DFT results

## amorphous MgSiO3, reaction Mg-O + H2O → Mg-OH + H-O of one molecule with one Mg-O bond, at one 1.91 Å bond picked for a low transition state, with the attacked Mg bonded to 5 O, and the leaving O to 1 Si and 2 Mg at angles of 88° and 170° to the bond
PBE0-D3(BJ) on r2SCAN+rVV10 geometries results
remark: a learned potential made the glass
calculated gap of the cell at Γ (before the molecule comes): 6.18 eV
calculated gap of the cell at Γ (with the molecule beside it, before it reacts): 6.38 eV